Computed values

r2SCAN+rVV10 on r2SCAN geometries run on fluorinated monoclinic HfO2(001), with 7.6 bridging F per nm², then modified (O replaced by 2 F: 5.7 per nm²), recoil ejection of HfF from the surface, kick along the outward normal to the group HfF as a whole, which has 2 Hf-O and 5 Hf-F bonds to the surface and whose Hf lies 1.61 Å below the highest atom, 1.06 nm² cell at 0 K (remark: not checked against measurements) finished: unrelaxed removal energy of neutral HfF (all atoms fixed) = 21.76 eV
LAK on r2SCAN geometries run on amorphous In-Ga oxide (In:Ga = 1:1), In atom (bonded to 6 O; 3.90 Å from the defect) at an O vacancy with one H 2.4 Å away (charge -1; as H on metal; the missing O was bonded to 1 In and 2 Ga; the metals nearest to the vacant site are Ga at 1.3 Å, In at 1.9 Å, Ga at 2.2 Å, Ga at 3.6 Å and In at 3.6 Å) (remark: such values missed their lab check, which had only other elements; a learned potential made the glass; metals trap two of the electrons, and in HSE06 such forms are almost never as stable as charge +1; the sign means little, as η is near 1) finished: quadrupole coupling constant C_Q of ¹¹⁵In = 169 MHz
PBEsol run on amorphous SiO₂ surface with 4.1 OH groups per nm², band of the Si-O stretch of O bonded to Hf and Si (mixed with the antisymmetric Hf-O stretch of O bonded to Hf and Si; Si-O stretch of OH bonded to Si; the lower in wavenumber of 2 such; one mode per cell) at the reacting site after the step O-H* + O-HfI3* → (O)2HfI2* + HI (earlier: HfI4 binds at O-H and loses I as HI), 1.5 nm² supercell (remark: not checked against measurements; one small patch, and a learned potential made the glass; the product may have lower forms) finished: infrared intensity per cell for polarization perpendicular to the surface = 7.9 km/mol
PBE0-D3(BJ)//ωB97X-D3(BJ) run on gas-phase formation of Ir(CH₃O)₃F₃ and HF from Ir(CH₃O)₂F₄ and CH₃OH by protonolysis (remark: the same calculation in ωB97M-V missed its lab check on activation energies; strong spin-orbit coupling is left out) finished: 298 K activation enthalpy along the spin-quartet route from the free reactants = 131.1 kJ mol⁻¹
PBEsol run on Ir in Fm3̄m, no. 225, randomly distributed substitutional Ar on Ir sites, 2.9 defects per 100 lattice sites finished: typical Ar–Ar nearest-neighbor distance = 4.49 Å, typical interatomic distance from argon to the closest iridium atom = 2.74 Å, typical Ir–Ir nearest-neighbor distance = 2.67 Å
HSE06 on r2SCAN geometries run on non-crystalline In–Ga–Zn oxide with [In]:[Ga]:[Zn] = 1:4:1, Ga atom (bonded to 4 O; 2.48 Å from the defect) at interstitial H (charge -1; as a hydroxyl; nearest metals Ga at 2.3 Å, Ga at 2.5 Å, Ga at 2.5 Å, Ga at 2.9 Å and In at 3.3 Å) (remark: such values missed their lab check; a learned potential made the glass; metals trap two of the electrons, and in HSE06 such forms are almost never as stable as charge +1; includes a lasting rearrangement of the glass) finished: ⁷¹Ga quadrupole coupling constant (C_Q) = -11.9 MHz
PW6B95-D3(BJ)//ωB97X-D3(BJ) run on entrance-channel complex of the protolysis HfF₄(g) + CH₃C(O)OH(g) → Hf(CH₃C(O)O)F₃(g) + HF(g), spin-zero state (remark: not checked against measurements) finished: enthalpy change from the free reactants at 298 K = -102.2 kJ mol⁻¹
ωB97X-D3(BJ) run on gas-phase oxidative addition of HCl to RuCl₄ to form RuHCl₅ finished: second reactant's reacting Cl–H bond length = 1.28 Å, second-reactant Mayer bond order for the Cl–H bond that undergoes reaction = 0.99, Hirshfeld (stockholder) charge of chlorine in the second reactant = -0.13 e
LAK on r2SCAN geometries run on cubic BN (F-43m) with Si at 1.56% of the N positions and a dopant density of 1.3 × 10²¹ /cm³, regular array of uncharged dopant atoms, r2SCAN-optimized cell of the undoped host, site point group 3m, spin-orbit effects omitted (remark: not checked against measurements; another form is close in energy, and other methods may prefer it) finished: shift of the lowest majority-spin VBM-derived level upon doping = -0.194 eV, spectral weight of the lowest level of the split valence band edge (majority spin) = 82 %, doping-induced valence-band-edge shift ΔEv for the second-lowest split component (majority spin) = 1.635 eV, spectral weight of the second-lowest VBM-derived level (majority spin) = 9 %
HSE06 run on near-interface V_O for SiO₂ on polar 4H-SiC faces, model 3, 3.2 Å into the amorphous SiO2 from interface 1, the Si face, (0001), of 4H-SiC against SiO2, at a site bonded to 2 Si, Fermi level at the VBM of 4H-SiC, against O2 molecules (remark: one site in one model; not checked against measurements) finished: formation energy of the +2 charge state = 5.64 eV, formation energy of the +1 charge state = 6.39 eV, formation energy of the 0 charge state = 5.64 eV, formation energy of the -1 charge state = 11.31 eV, formation energy of the -2 charge state = 14.88 eV
B2GP-PLYP-D3(BJ)//ωB97X-D3(BJ) run on gas-phase dissociative ionization e⁻ + BMe2(CH2SiMe3) → BMe(CH2SiMe3)⁺ + CH3 + 2 e⁻ (remark: not checked against measurements) finished: thermochemical threshold Eth(0 K) = 9.72 eV
ωB97X-D3(BJ) run on reactant complex of the gas-phase ligand exchange Ni(CH2CHCH2)Cp + Al(C2H5)3 → Ni(C2H5)Cp + Al(CH2CHCH2)(C2H5)2, spin-zero state finished: entropy with respect to the infinitely separated reactants (298 K, 1 bar) = -202.9 J/(mol K), C···Al separation in the additional bonding contact between the reactants = 2.82 Å, Mayer bond order for the additional inter-reactant C-Al bond = 0.12, Hirshfeld charge of the first reactant fragment = 0.21 e
HSE06 run on O vacancy in the near-interface region of Al-doped HfO₂/SiO₂ on Si(001), 2.3 Å into the amorphous SiO2 from interface 2, the first interface of SiO2 with HfO2, total charge 0, reaction: Si-Si + H2 → Si-H + H-Si (remark: one path at one site in one model; an end point may not be fully relaxed; not checked against measurements) finished: ΔETS vs. neutral site + H₂(g) = 1.95 eV, energy of the reaction-path end point relative to the neutral site and H₂ at infinite separation = -0.82 eV
r2SCAN+rVV10//rev-vdW-DF2 run on dissociation of adsorbed SiH(CH₃)₃ into adsorbed Si(CH₃)₃ and H on Mo(110) with 2.3 preadsorbed Cp ligands per nm², 1.75 nm² surface supercell (remark: the same calculation in rev-vdW-DF2 missed its lab check on clean surfaces' barriers; the clean surface's value is doubtful; the clean surface's cell may differ in width) finished: change in transition-state energy from the clean surface, with both energies relative to the gas = -0.34 eV
harmonic transition-state theory on r2SCAN+rVV10//rev-vdW-DF2 run on the reaction HCOOH* → COOH* + H* on Ru(0001) precovered with 2.9 PF3 per nm², 1.02 nm² cell (remark: the same calculation in rev-vdW-DF2 missed its lab check on clean surfaces' barriers; any barrier to entering the layer is left out) finished: log10 of the reactive sticking probability at 300 °C, assuming no blocking by the layer = 0.0
r2SCAN with a full core hole run on amorphous oxide of Ga and Zn in the atomic ratio 1:5, O atom (neighbours Ga at 1.84 Å (which has 4 O), Zn at 1.91 Å (3 O), Zn at 1.99 Å (4 O); 3.03 Å from the defect) at an O vacancy (charge +2; the missing O was bonded to 1 Ga and 3 Zn; nearest metals Zn at 2.3 Å, Zn at 2.4 Å, Zn at 2.5 Å, Ga at 3.1 Å and Zn at 3.4 Å), broadening of 1 eV, energy axis shifted so the ZnO peak matches experiment (remark: such values missed their lab check; a learned potential made the glass; includes a lasting rearrangement of the glass) finished: O K-edge onset energy (σ = 0.25 Mb) = 532.12 eV, center of gravity of the O K-edge absorption from 528 to 548 eV = 538.51 eV, position of the 1st of 2 absorption peaks at the O K edge = 536.1 eV, O K-edge absorption peak energy (2nd of 2 peaks) = 543.3 eV
HISS run on S on Si's site with added H near the interface of pseudomorphic Si0.75Ge0.25 on Si(001), 3.4 angstroms inside the silicon from interface 1 (remark: one site in one model; the same calculation in HSE06 missed its lab check) finished: Fermi level position above the Si₀.₇₅Ge₀.₂₅ VBM where the stable charge state changes between +1 and 0 = 1.04 eV
r2SCAN on HSE06 geometries run on cubic Y₂O₃ in Ia3̄, no. 206, substitutional Ni impurity at the Y site (NiY), charge -1, spin 1, on the Y site with 6 O at a mean 2.28 Å, about S6 symmetry, nucleus: Ni with 6 O at 2.24 Å, part of the defect and with the most spin finished: net unpaired spin inside the atomic Voronoi polyhedron = 1.708 electrons
HSE06 on r2SCAN geometries run on amorphous Ga-Zn oxide (Ga:Zn = 5:1), O atom (bonded to 3 Ga; 3.74 Å from the defect) at interstitial H (charge -1; as a hydroxyl; nearest metals Zn at 2.5 Å, Ga at 2.5 Å, Ga at 2.5 Å, Ga at 2.6 Å and Ga at 2.8 Å) (remark: such values missed their lab check; a learned potential made the glass; metals trap two of the electrons; includes a lasting rearrangement of the glass) finished: NQCC C_Q for ¹⁷O = 5.73 MHz
RPBE ΔSCF on r2SCAN+rVV10 geometries run on bare Cu(111), C atom (bonded to 3 H and C; one of 2 alike) of intact adsorbed ZnEt2, coverage 0.67 per nm² (remark: not checked against measurements; at best metastable, as a reacted form is lower) finished: ΔBE (C 1s, adsorbate-free surface WF added) vs. C bonded to 3 H and C in DEZn gas = -1.57 eV
RPBE on r2SCAN geometries run on TiAlN₂ in I4₁/amd, no. 141, substitutional In impurity at the N site (InN), chemically ordered alloy (remark: not checked against measurements) finished: defect formation energy of dissolved In, chemical potentials set by bulk In and N₂ = 12.70 eV
rev-vdW-DF2 run on decomposition of SiClI* to SiI* and Cl* on the Sc/Si-terminated (010) surface of ScSi indexed with c < a < b (remark: not checked against measurements) finished: ΔEr (each adsorbed species calculated separately) = -1.66 eV
DD-r2SCAN run on MgO, Na–B defect pair (NaMg–BMg), ground-state configuration in each charge state (remark: the supercell may bias an open shell's anisotropy; not checked against measurements) finished: minimum dE_f/dε over defect orientations for biaxial tensile strain in the (001) plane, q = +1, EF at the VBM = -161 meV/%, largest (most positive) strain derivative of the formation energy among defect orientations, (001) biaxial tension, charge state +1, Fermi level at the valence band maximum = -113 meV/%, lowest slope of formation energy vs. tensile strain among defect orientations, uniaxial stress along [110], charge +1, Fermi level at the valence band maximum = -95 meV/%, formation energy change per unit tensile strain under [110] uniaxial stress, highest value over orientations, q = +1, EF at the valence band maximum = -25 meV/%
RPBE//rev-vdW-DF2 run on the reaction SiH4* + Cl* → SiH3* + HCl* on Si-terminated CoSi2(111) precovered with 9.9 Cl per nm², 1.12 nm² cell (remark: not checked against measurements; the surface itself rearranges; the layer rearranges into a lower form than its reference; an adsorbed state may be short-lived; the layer has a lower arrangement that the search missed; may include a further rebuilding of the surface) finished: ΔEr (each adsorbed species calculated separately) = 0.93 eV
HSE06 run on monoclinic ZrO2 in P21/c, Ge on Zr's site next to Y on Zr's site, charge 0, spin 1/2, about C1 symmetry, nucleus: Zr with 7 O at 2.07 to 2.21 Å, 2.18 Å from the atom with the most spin (remark: a lower, rearranged state exists) finished: e²qQ/h (⁹¹Zr) = -26.3 MHz, nuclear quadrupole coupling asymmetry η = 0.55, net unpaired spin inside the atomic Voronoi polyhedron = -0.006 electrons, s-projected spin magnetization within the atom's PAW sphere = -0.001 electrons, d-orbital spin population in the atom's PAW sphere = -0.004 electrons
HSE06 run on Si, N–Bi defect pair (Nᵢ–Bi_Si), overall spin moment 1 μB when the defect charge is +1, 0 μB when it is 0 (remark: from an extrapolated curve; such barriers missed their lab check, and real ones can be far lower) finished: classical h⁺ capture barrier (CCD curve crossing, q_initial = 0) = 0.00 eV
ωB97M-V/SMD//B3LYP-D4 run on HF₂⁻-induced splitting of TiF₃-OTi(OH)₃ (TiO₂ model cluster) at its Ti–O bond under aqueous conditions, 3 added explicit waters, c(etchant) = 1 mol/L, via initial addition of the new group to the metal (remark: this method missed its lab check; includes the metal's uptake of water; the metal may hold too few waters; forms with a further bridge, which can be much lower, were left out) finished: relative Gibbs energy of the pre-reactive complex (25 °C, separated reactants as zero) = -46.4 kJ mol⁻¹, Gibbs free energy difference ΔG at 25 °C of transition state 1 (Ti-F formation accompanied by H transfer) with respect to the sum of the isolated reactants = -24.1 kJ mol⁻¹, free energy of intermediate 1 (bond not yet cleaved, new ligand other than water bound to the metal) at 25 °C with respect to the separated reactants = -77.9 kJ mol⁻¹, ΔG(separated reactants → TS2) for Ti–F bond formation with transfer of H at 25 °C = -39.6 kJ mol⁻¹, ΔG of the second intermediate vs. separated reactants (bond intact, new ligand other than H2O on the metal, 25 °C) = -104.2 kJ mol⁻¹
r2SCAN run on rutile TiO₂, vacancy–F defect pair (VTi–FO), charge state -3 (remark: such values missed their lab check) finished: initial-state EB(defective) − EB(pristine) for O 1s, averaged over 2 atoms 3.6 Å from the defect center = 0.04 eV, initial-state O 1s core-level shift ΔEB with respect to the perfect crystal for the atom at 3.7 Å from the defect centre = -0.12 eV
HSE06 ΔSCF run on Al2O3 on Si(001), Si atom (bonded to 1 H at 1.59 Å and 3 Si at 2.33 to 2.34 Å; bonded to the added H; 8.4 Å into the Si from the other interface) at interstitial H (charge +1; 7.8 Å into the Si from the interface) in a stack (remark: atoms' shifts narrowly missed their lab check; one small model of the interface; the frozen core made Si's shifts 12% too large in test molecules) finished: binding-energy shift of the Si 2p photoemission line from its mean position in the defect-free Si interior = 1.14 eV
rev-vdW-DF2//r2SCAN+rVV10 run on Ta(110) clean surface, reaction GaMe3 → GaMe2* + Me* (dissociative adsorption), surface cell area 1.23 nm² (remark: not checked against measurements) finished: adsorption energy before reaction (negative if bound) = -1.71 eV, reaction energy relative to the separated reactants = -2.67 eV
r2SCAN+rVV10//rev-vdW-DF2 run on the reaction Ni(tmeda)Cl2* → Ni(tmeda)Cl* + Cl* on Al/Ni-terminated NiAl(110) precovered with 5.5 C2H5 per nm², 1.64 nm² cell, tmeda: tetramethylethylenediamine (remark: the same calculation in rev-vdW-DF2 missed its lab check on clean surfaces' barriers; the layer has a lower arrangement that the search missed; the saddle has no imaginary mode on a rigid slab; the layer rearranges into a higher form than its reference, and a lower one may exist; the search may have missed a lower arrangement of the layer; may be bound too weakly, as this method favours another spin; it binds differently on the clean surface) finished: change in transition-state energy from the clean surface, with both energies relative to the gas = 0.99 eV
LAK on r2SCAN geometries run on hexagonal GaN (P63mc) with Mn substituting for 2.78% of the Ga atoms (1.2×10²¹ cm⁻³), regular array of uncharged dopant atoms, r2SCAN-optimized cell of the undoped host, site point group 3m, spin-orbit effects omitted (remark: not checked against measurements) finished: average energy of the majority-spin Mn d-derived valence-band level, referenced to the valence band maximum = -0.45 eV, bottom of the majority-spin Mn d level in the valence band (above the valence band edge) = -0.67 eV, upper bound of the majority-spin Mn d resonance in the valence band relative to the VBM = -0.27 eV, occupation of the majority-spin Mn d level in the valence band = 100 %, share on Mn of the majority-spin Mn d level in the valence band = 31 %